Simulation summary

[r2SCAN+rVV10] AsS5Br [P1]: E_f = -0.11 eV/atom
[r²SCAN] NaPb₂S₃ [Immm, orthorhombic]: E_f = -0.75 eV/atom
[r²SCAN] Tm₂In₃ [Fdd2, orthorhombic]: E_f = -0.54 eV/atom
[r²SCAN] MgInGaO4 [R3m]: E_f = -2.25 eV/atom
[r²SCAN] TaMnGe [P-62m, hexagonal]: E_f = -0.34 eV/atom
[r²SCAN] Al₄C₂SeS [Pc, monoclinic]: E_f = -0.65 eV/atom
[r²SCAN] A15 V₃Si [Pm-3n, cubic]: E_f = -0.51 eV/atom [observed: formation enthalpy = -150.62 kJ/mol (298 K)]
[r²SCAN] alpha-Ti₃SiC₂: E_f = -0.93 eV/atom
[r²SCAN] Sr₂Mg(CO₃)₃ [P31c, trigonal]: E_f = -2.35 eV/atom
[r²SCAN] CrMnSb₂ [P-3m1, trigonal]: E_f = -0.19 eV/atom
[r²SCAN] YIr₃B₂ [P6/mmm, hexagonal]: E_f = -0.76 eV/atom
[r2SCAN+rVV10] RbAg₂I₃ [Cmcm, orthorhombic]: E_f = -0.75 eV/atom
[HSE] TlY(BO3)2 [R-3]: E_f = -2.41 eV/atom
[rev-vdW-DF2] PdThSe2 [P3m1]: E_f = -1.25 eV/atom
[r²SCAN] Ti₄Ta₂C₅ [C2, monoclinic], non-spin-polarized: E_f = -0.95 eV/atom
[r²SCAN] AlTiTaO₆ [Pc, monoclinic]: E_f = -3.24 eV/atom